With r2SCAN, we obtain for nickel at the aluminum position in Al7BN8 (space group Cm) (an ordered alloy, on the 4b site with 4 N neighbours at a mean 1.90 Å) (remark: this charge state isn't settled) a Q_Bader(Ni), q = +2 of 0.95 e.